First-principles data

crystal	space group	system	functional	result
Li2CaBr4	C2/m	Cl substituting for Br (3-fold site), 1 in 20	r²SCAN0	computed widest gap near the Fermi level 7.074 eV; computed gap between filled and empty levels 7.074 eV
As2OS2	P1, triclinic	neutral vacant As site (Va(As)) (site 4 of 4), 30-atom cell	HSE06+D3(BJ)	computed widest gap near the Fermi level 1.345 eV; computed gap between filled and empty levels 0.798 eV; net spin moment of the cell 1 μB; largest spin moment on one atom 0.143 μB